Simulation summary

hybrid DFT (HSE06) gives Cs2KFeF6 [Fm-3m] a maximum local magnetic moment of 4.13 μ_B, a μ_0M_s of 0.31 T and an energy change from FM to the most stable non-FM ordering of 0.0 meV per magnetic atom.
DFT (r2SCAN) predicts that KSrAs [P-62m] has a mean atomic volume of 32 Å3/atom.
DFT (r2SCAN) gives LuAsOBr [P-3m1] a heat of formation of -2.4 eV/atom.
DFT (r2SCAN) gives Mg4NiS5 [P-3m1] (anion: S) an energy change on hydrolysis to give H2S of -0.65 eV per H₂O.